Calculated properties

formula	case	theory	remark	result
an isolated pair of neutral Li and Zr atoms	lowest electronic state found, relative to the separate atoms	scalar-relativistic MP2	not checked against measurements	pair interaction energy at an interatomic distance of 2.4 Å -0.184 eV
pair of neutral Pd and Sb atoms in vacuum	state: lowest found, energy reference: free atoms	scalar-relativistic r²SCAN	not checked against measurements	pair interaction energy at an interatomic distance of 0.8 Å 651.4 eV; pair interaction energy at an interatomic distance of 0.9 Å 408.9 eV; pair interaction energy at an interatomic distance of 1 Å 263.5 eV; pair interaction energy at an interatomic distance of 1.1 Å 171.5 eV; pair interaction energy at an interatomic distance of 1.2 Å 110.2 eV; pair interaction energy at an interatomic distance of 1.3 Å 69.64 eV